DFT results

Q: What does r²SCAN+U, at the ground state's structure give for monoclinic CaLaAlHfO6 [P21]?
A: The estimated E_C − E_5d(Ce³⁺) is 0.40 eV.

Q: What does r²SCAN+U, at the ground state's structure give for tetragonal NaGdSi2N4 [I-4]?
A: The estimated E_C − E_5d(Ce³⁺) is 0.58 eV.

Task: estimate the r²SCAN+U, at the ground state's structure result for trigonal BaSrSF2 [P3m1].
Answer: estimated E_C − E_5d(Ce³⁺) 0.77 eV

Task: estimate the r²SCAN+U, at the ground state's structure result for trigonal YAl3Se6 [P-31c].
Answer: estimated E_C − E_5d(Ce³⁺) 0.59 eV